Within r²SCAN + harmonic transition-state theory, the •Ge≡O3 defect near the GeO2/Ge(001) interface (3.7 Å into the amorphous GeO2 from interface 2, total charge 0, reaction: Ge-H + H′2 → Ge-H′ + HH′) (remark: one path at one site in one model; the products have a lower arrangement; only H's modes are counted; no tunnelling; not checked against measurements) is found to have a kH/kD for the reverse reaction at 125 °C of 2.4 and a kH/kD for the reverse reaction at 400 °C of 2.2.

an unsaturated Ga bond with As_2O back-bonds near the interface of Al2O3 on cation-terminated In0.5Ga0.5As(001) (0.5 Å into the In0.5Ga0.5As from interface 2, the lower cation-terminated (001) face of In0.5Ga0.5As against Al2O3, total charge 0, reaction: among the atoms of Ga• + HF, a step that breaks In-As, In-F, Al-O and O-H and forms Ga-F, In-H and Al-F) was studied in r²SCAN + harmonic transition-state theory (remark: one path at one site in one model; a more direct path may be much lower; the products have a lower arrangement; only H's modes are counted, with one too many at the saddle; no tunnelling; not checked against measurements), where its kH/kD for the reverse reaction at 125 °C equals 1.4 and its kH/kD for the reverse reaction at 400 °C equals 1.2.

A Si dangling bond (backed by three Si, a model of the Pb1 centre) near the interface of SiO2/Si(001) (0.6 Å into the Si from interface 2, total charge 0, reaction: Si-H + NH3 → Si-NH2 + H2) was studied in r²SCAN + harmonic transition-state theory (remark: one path at one site in one model; an end point may not be fully relaxed; more than one step, with one saddle converged; only H's modes are counted; no tunnelling; not checked against measurements), where its kH/kD for the reverse reaction at 125 °C equals 2.3 and its kH/kD for the reverse reaction at 400 °C equals 2.1.

Within r²SCAN + harmonic transition-state theory, an O vacancy near the interface of amorphous HfO2 on amorphous In3GaZn2O8 (6.4 Å into the amorphous In3GaZn2O8 from interface 1, total charge +2, reaction: H in the O vacancy + H on a nearby anion → the vacancy + H2) (remark: one path at one site in one model; an end point may not be fully relaxed; only H's modes are counted; no tunnelling; not checked against measurements) is found to have a kH/kD for the reverse reaction at 125 °C of 2.4 and a kH/kD for the reverse reaction at 400 °C of 2.0.